DFT results

At the DFT-HSE06 level, an Ir substitutional on Si (IrSi) in 4H-silicon carbide (substitutional site 2b, coordination number 4 with C ligands, mean bond length at the site 1.89 Å) shows a nearest-neighbour distance d_NN of Ir (neighbour: C), charge -2 of 2.06 Å and a displacement of Ir from the lattice site in charge state -2 of 0.01 Å.